* LuV<sub>2</sub> in No. 191: HSE06 average volume per atom 17.7 Å3/atom
* CdSnBi2 in Fm-3m: PBEsol D(E) averaged from about 0.2 eV below to about 0.2 eV above E<sub>F</sub> 0.576 states/eV per atom, mean magnitude of the group velocity on the Fermi surface 8.662 10⁵ m/s